Simulation summary

LiPtBi (F-43m) was studied in DFT (PBEsol), where its calculated density equals 10.90 g/cc and its Fermi-level density of states equals 0.48 per eV per atom.